r²SCAN+rVV10 gives the (110) Y5AgTe4 surface (I4/m, No. 87) a WF of 3.28 eV.

r2SCAN meta-GGA predicts that an isolated Pd solute atom in platinum monoboride (R-3m, No. 166) has a Pt-site substitutional solution enthalpy of Pd of -0.14 eV, a ΔH_sol(Pd on Pt site) at saturation of 0.39 eV, a misfit volume of substitutional palladium on the platinum sublattice of -0.9 Å3 and a Pd_Pt–vacancy binding energy of 0.08 eV.